HCOOH* → HCO* + OH* on Rh(211) precovered with 5.6 Cl atoms/nm², 1.07 nm² cell
functional: r2SCAN+rVV10//rev-vdW-DF2
remark: the same calculation in rev-vdW-DF2 missed its lab check on clean surfaces' barriers; the barrier may be too high, as the path starts above the reactants' lowest state; the layer rearranges into a higher form than its reference, and a lower one may exist; the slab's lower magnetic state isn't used
activation barrier from the adsorbed reactant: 0.91 eV
reverse activation barrier from the separately adsorbed products: 0.67 eV
energy of the transition state relative to the gas-phase reactant: 0.16 eV
energy of the transition state less that on the clean surface, both relative to the gas: 0.74 eV

CH$_{3}$OH* → CH$_{3}$* + OH* on CH$_{2}$CHCH$_{2}$-precovered Ru(0001) (2.9 CH$_{2}$CHCH$_{2}$/nm²), 1.02 nm² cell
functional: RPBE//rev-vdW-DF2
remark: the program warned about an electronic state; a lower path, on which other bonds change too, may exist
activation barrier from the adsorbed reactant: 1.96 eV
reverse activation barrier from the separately adsorbed products: 2.10 eV
energy of the transition state relative to the gas-phase reactant: 1.97 eV

the reaction acac* → CH3C(CH)O* + CH3CO* on Ir(100), acac: acetylacetonate
functional: RPBE//rev-vdW-DF2
activation barrier from the adsorbed reactant: 0.35 eV

elementary step Mo(acac)3* → Mo(acac)2* + acac* on Mo(110) with 3.4 C$_{2}$H$_{5}$ nm⁻² preadsorbed, 1.75 nm² cell, acac: acetylacetonate
functional: rev-vdW-DF2
remark: this method missed its lab check on clean surfaces' barriers
activation barrier from the adsorbed reactant: 0.24 eV
energy of the transition state relative to the gas-phase reactant: -3.62 eV